First-principles data

aluminum nitride, palladium incorporated on the aluminum sublattice, charge -1, spin 1, about Cs symmetry, nucleus: Al with 4 N at 1.84 to 1.90 Å, 3.17 Å from the atom with the most spin, mean of 2 alike | PBEsol on HSE06 geometries | ²⁷Al quadrupolar coupling constant -4.61 MHz | ∫(ρ↑ − ρ↓) dV over the atom's Voronoi cell 0.006 electrons
α-Al2O3 [R-3c], Mg on Al's site next to Zr on Al's site, charge -1, spin 1/2, about C1 symmetry, nucleus: Al with 6 O at 1.78 to 2.00 Å, 3.62 Å from the atom with the most spin | DD-PBE0 on HSE06 geometries | ²⁷Al quadrupolar coupling constant -6.66 MHz | ∫(ρ↑ − ρ↓) dV over the atom's Voronoi cell 0.004 electrons